Calculated properties

Compound	Symmetry	Case	Functional	Formation energy per atom [eV/atom]	experiment
VCa<sub>5</sub>O<sub>6</sub>	C2/m	-	DFT (r2SCAN)	-3.03	-
anti-Ruddlesden–Popper Ca<sub>4</sub>As<sub>2</sub>O	I4/mmm	non-spin-polarized	DFT (r2SCAN)	-1.95	-
Sc2Pt4Al3	Cmce	-	DFT (r2SCAN)	-1.21	-
α-ZnP2	P43212	-	hybrid DFT (HSE06)	-0.33	formation enthalpy -101.7 kJ/mol, or -0.3513 eV/atom (tetragonal, 298 K)
Cu2ZnSiSe2S2	C2	-	hybrid DFT (HSE06)	-0.62	-
Pt3AuB	P-62m	-	DFT (r2SCAN)	-0.16	-
Pb<sub>2</sub>OSe	Pmmn	-	DFT (r2SCAN)	-0.89	-
C15b Laves phase Ni<sub>4</sub>MgCa	-	-	revTPSS	-0.11	-
GaHf<sub>3</sub>C<sub>2</sub>	P6<sub>3</sub>/mmc	-	DFT (r2SCAN)	-0.96	-
GaSbO<sub>4</sub> (gallium antimonate)	Cmmm	-	r2SCAN+U	-1.89	-
C<sub>10</sub>N<sub>2</sub>SeF<sub>6</sub>	P2<sub>1</sub>	-	r2SCAN+rVV10	-0.48	-
CuLaO<sub>3</sub>	R-3c	-	r2SCAN+rVV10	-2.34	-
S (sulphur)	C2/c	-	HSE06+D3	0.03	S (monoclinic, P21/c): formation enthalpy 0.3 kJ/mol, or 0.00311 eV/atom (298 K)
TaTi<sub>7</sub>C<sub>8</sub>	Fm-3m	-	DFT (r2SCAN)	-0.98	-
RhV<sub>6</sub>Si	Pm-3	-	DFT (r2SCAN)	-0.41	-
PtSbTe	P3m1	-	rev-vdW-DF2	-0.36	-